Within r²SCAN with HSE06 band edges, an O vacancy defect (VO) in ZrGe2O6 in C2/c, no. 15 (site 8f at 0.13 0.49 0.95, in the growth that favours it most) is found to have a formation energy (E_F = E_g/2) of 0.47 eV.
The Pd interstitial (Pd_i) in magnesium oxide (MgO) in Fm-3m, no. 225 (in the growth that favours it most) was studied in r²SCAN with HSE06 band edges, where its formation energy (E_F = E_g/2) equals 9.73 eV.
N on Te's site in Zn3TeSe2 in Cc (in the growth that favours it most) was studied in r²SCAN+rVV10 with HSE06 band edges, where its formation energy (E_F = E_g/2) equals 1.67 eV.
The H interstitial (H_i) in PtTeSe4 in C2/m, no. 12 (in the growth that favours it most) was studied in r²SCAN+rVV10 with HSE06 band edges (remark: further charges may be stable), where its formation energy (E_F = E_g/2) equals 1.00 eV.
Within r²SCAN with HSE06 band edges, a F-on-O substitution (FO) in Sr2Zn2O2SeS in P3m1, no. 156 (site 1c at 2/3 1/3 0.94, in the growth that favours it most) (remark: further charges may be stable) is found to have a formation energy (E_F = E_g/2) of 0.34 eV.
Within r²SCAN+rVV10 with HSE06 band edges, an Al-on-Be substitution (AlBe) in alpha-beryllium chloride in Ibam, no. 72 (in the growth that favours it most) is found to have a formation energy (E_F = E_g/2) of 1.26 eV.
Within r²SCAN+rVV10 with HSE06 band edges, a Pb-on-Tl substitution (PbTl) in Tl2HfSe3 in P21/m, no. 11 (site 2e at 0.75 0.25 0.5, in the growth that favours it most) is found to have a formation energy (E_F = E_g/2) of 0.34 eV.
A Ni-on-Al substitution (NiAl) in AgAlSeS in Cc, no. 9 (in the growth that favours it most) was studied in r²SCAN with HSE06 band edges (remark: further charges may be stable), where its formation energy (E_F = E_g/2) equals 0.82 eV.
A Si-on-N substitution (SiN) in γ-germanium nitride (in equilibrium with the phases into which the crystal would decompose) was studied in r²SCAN with HSE06 band edges, where its formation energy (E_F = E_g/2) equals 8.07 eV.
Interstitial Al (Al_i) in ordered Ga0.5Al1.5O3 in R-3, no. 148 (in the growth that favours it most) was studied in r²SCAN with HSE06 band edges (remark: further charges may be stable), where its formation energy (E_F = E_g/2) equals 3.72 eV.
An Er-on-Cd substitution (ErCd) in chalcopyrite cadmium germanium phosphide (in the growth that favours it most) was studied in r²SCAN with HSE06 band edges, where its formation energy (E_F = E_g/2) equals 1.69 eV.
A Ga-on-Al substitution (GaAl) in C54 RuAl2 (in the growth that favours it most) was studied in r²SCAN with HSE06 band edges, where its formation energy (E_F = E_g/2) equals -0.02 eV.